First-principles data

## HfO2 (polar orthorhombic Pca2₁) doped with La on 6.25% of the cation sublattice and charge-balanced by vacancies on 1.56% of O sites, (001) film, -3% biaxial strain, one Hf30La2O63 SQS, lowest-barrier unconstrained switching path found, 32 f.u.
DFT-r2SCAN results
remark: not checked against measurements; the path passes a structure below both polar states
energy barrier for polarization reversal: 28.0 meV per formula unit